Q: What does GFN1-xTB (tight binding) give for ordered Sn0.25Si0.25Ge0.5 in I-42d, #122 (uniaxial strain ε = +2% along [001])?
A: The volume per atom is 25 Å³/atom.